DFT results

1. TiPS3 [R-3], nanosheet, 3 layers: LDA (remark: doubtful) largest on-site spin moment 0.007 μ_B
2. DyBi2O4Cl [P4/mmm]: PBE largest on-site spin moment 4.825 μ_B
3. cubic cobalt diselenide: HSE06 largest on-site spin moment 1.251 μ_B
4. PtCs2C2 [P-3m1], Au_{Pt}, 1 in 6: r2SCAN largest on-site spin moment 0.036 μ_B
5. Mn3MgF8 [Immm]: PBE largest on-site spin moment 4.564 μ_B
6. AlSb [P3m1], neutral Al-on-Sb antisite, under +1% of biaxial strain in the (0001) plane, 36-atom cell: AM05 largest on-site spin moment 0.000 μ_B
7. CrI3 [P3112], sheet, 1 layer: PBE+D3(BJ) largest on-site spin moment 2.927 μ_B
8. B3 aluminum monophosphide, neutral Al_{P}, 32-atom cell: PBEsol largest on-site spin moment 0.256 μ_B